DFT results

the first transition state in the aqueous cleavage of the Si-H bond of Si(SiH3)3-H (a cluster model of silicon) by F⁻, 6 further explicit waters, etchant at 1 mol/L, associative path; at this point: Si-F forms by B3LYP-D4/C-PCM => length of the Si–H bond to the leaving group 1.484 angstrom, imaginary frequency (absolute value) 50 cm⁻¹, length of the forming Si–F bond 2.036 angstrom, entering group–reaction centre–leaving group angle 83 °